Relaxed structures from a DFT study of Ba on Hf's site next to S on O's site in HfO2 (P21/c); on the O site with 3 Hf at 2.04 to 2.14 Å

They can include metastable forms, forms that only their symmetry keeps from distorting, and reference structures, such as a clean host or a free molecule. Many lattices were held, and may come from another functional. Learned potentials proposed many of the starting structures, and made any amorphous part.

A supercell with the defect (1 Ba, 47 Hf, 95 O and 1 S atoms, charge +2), relaxed in r2SCAN:
144
Lattice="-4.2489 10.3633 -5.2169 4.2489 10.3633 5.2169 11.0918 -5.1816 -5.2374" pbc="T T T"
Hf 7.537 5.299 -8.851
O 6.098 6.519 -7.879
O 6.598 3.848 -7.697
O 6.675 9.017 -7.737
O 8.445 0.926 -7.063
O 8.481 6.082 -7.097
O 8.492 11.205 -7.072
O 3.341 6.016 -7.012
Hf 5.103 10.138 -6.766
Hf 5.047 4.968 -6.705
Hf 7.283 2.391 -6.304
Hf 2.22 7.51 -6.298
Hf 7.301 7.558 -6.332
O -1.126 8.47 -6.131
O 9.033 8.638 -6.078
O 8.971 -1.715 -6.034
O 8.978 3.516 -5.993
O 3.922 8.625 -6.037
O 3.862 3.492 -5.935
O 10.825 1.33 -5.378
O 5.704 11.628 -5.354
O 10.814 11.565 -5.369
O 5.728 1.277 -5.332
O 0.633 6.415 -5.328
O 5.738 6.438 -5.315
O 10.835 6.421 -5.323
S -1.709 10.513 -5.275
O 0.674 11.709 -5.341
O 10.802 -3.998 -5.197
O 11.172 -1.107 -5.098
O 6.208 3.93 -5.107
O 1.165 9.09 -5.112
O 6.236 9.119 -5.134
O 8.067 6.9 -4.451
O 8.022 12.054 -4.471
O 8.057 1.727 -4.429
O 2.982 6.864 -4.379
O -1.884 11.887 -4.378
O 2.903 12.14 -4.397
Hf 9.776 -2.397 -4.177
Hf 9.784 2.811 -4.154
Hf 4.679 8.019 -4.179
Hf 9.699 13.144 -4.159
Hf 4.659 2.785 -4.128
Hf -0.459 7.949 -4.139
Hf 9.772 7.992 -4.149
Hf 4.669 13.166 -4.142
Hf -0.232 13.153 -3.931
Hf 6.923 0.208 -3.737
Hf 11.947 0.236 -3.731
Hf 1.716 5.394 -3.732
Hf 6.934 5.392 -3.74
Hf 11.985 5.382 -3.688
Hf 1.81 10.557 -3.677
Hf 6.863 10.581 -3.708
Hf 11.939 10.57 -3.729
Hf 6.865 15.756 -3.716
O 8.603 -0.865 -3.422
O 8.602 4.315 -3.419
O 3.508 9.508 -3.441
O 8.57 9.486 -3.429
O 8.56 14.645 -3.39
O 3.455 14.677 -3.449
O -1.72 9.374 -3.329
O 3.387 4.164 -3.203
O 5.333 6.553 -2.754
O 5.318 1.316 -2.719
O 10.413 1.33 -2.744
O 0.449 4.069 -2.711
O 10.409 6.517 -2.727
O 0.24 6.587 -2.732
O 5.295 11.688 -2.734
O 10.38 11.71 -2.738
O 5.295 16.865 -2.719
O 0.25 11.677 -2.647
O 5.903 -1.393 -2.525
O 10.899 3.846 -2.522
O 5.809 3.872 -2.531
O 5.807 9.029 -2.51
O 10.87 9.034 -2.517
O 0.67 9.067 -2.508
O 0.732 14.218 -2.481
O 5.772 14.19 -2.519
O 7.611 0.861 -1.803
O 7.601 6.064 -1.815
O 12.738 6.06 -1.812
O 2.532 11.214 -1.793
O 7.62 11.263 -1.814
O 2.472 16.371 -1.832
O 2.465 5.879 -1.686
Hf 4.451 -0.289 -1.558
O 2.554 0.661 -1.637
Hf 4.391 5.211 -1.639
Hf -0.998 4.984 -1.528
Hf 9.345 4.981 -1.53
Hf -0.906 10.138 -1.495
Hf 4.243 10.15 -1.524
Hf 9.343 10.175 -1.546
Hf -0.901 15.328 -1.528
Hf 4.219 15.314 -1.545
Ba 1.885 2.997 -1.213
Hf 6.484 2.385 -1.122
Hf 11.557 2.376 -1.123
Hf 1.318 7.57 -1.089
Hf 6.51 7.625 -1.083
Hf 11.536 7.557 -1.107
Hf 6.419 12.738 -1.079
Hf 1.301 17.882 -1.092
Hf 1.357 12.71 -1.015
O 8.137 3.501 -0.804
O 13.242 3.479 -0.841
O 3.078 8.596 -0.844
O 8.179 8.682 -0.79
O 3.053 13.816 -0.798
O 9.959 6.445 -0.122
O 4.93 6.515 -0.124
O 4.885 11.616 -0.134
O 5.094 3.969 -0.014
O 10.472 3.927 0.084
O 0.264 9.104 0.1
O 5.365 9.127 0.115
O 10.485 9.128 0.089
O 0.23 14.265 0.093
O 5.382 14.28 0.077
O 0.167 19.349 0.143
O 2.062 6.908 0.808
O 7.208 6.942 0.816
O 12.263 6.908 0.805
O 2.069 12.054 0.812
O 2.076 17.226 0.78
O 7.165 12.072 0.893
Hf 3.762 8.002 1.095
Hf 8.944 7.998 1.088
Hf 3.772 13.165 1.1
Hf 6.04 5.457 1.508
Hf 5.969 10.537 1.504
O 2.601 4.185 1.616
O 2.623 9.499 1.804
O 7.79 9.518 1.823
O 2.442 14.593 1.821
O 4.459 11.659 2.434
O 4.421 6.497 2.47
O 4.949 9.022 2.746
Hf 3.394 10.212 3.729
